β-krypton difluoride was studied in r²SCAN+rVV10 shifted to the HSE06 gap, where its n(E ⊥ c) at 589 nm equals 1.91 and its n (E ∥ c, λ = 589 nm) equals 1.38.

Within HSE06, VNpNaCl6 in P-31c is found to have a max. abs. magnetic moment per Np atom (within atomic spheres) of 3.69 μB and a max. abs. magnetic moment per V atom (within atomic spheres) of 2.49 μB.